Calculated properties

We ran revTPSS on UB4 (P4/mbm, #127) and found that its magnetic moment per atom is 0.00 Bohr magnetons per atom. When EuMnO3 (Pnma, #62) is calculated with PET-OMat, Reuss's bound at 300 K, on a structure that the potential relaxed and DFT didn't, the bulk modulus B0 is 134 GPa. Experimentally, EuMnO3 (Pnma) has a bulk modulus of 185 GPa (orthorhombic distorted perovskite, powder, 298 K, Birch-Murnaghan fit, synchrotron high-pressure XRD).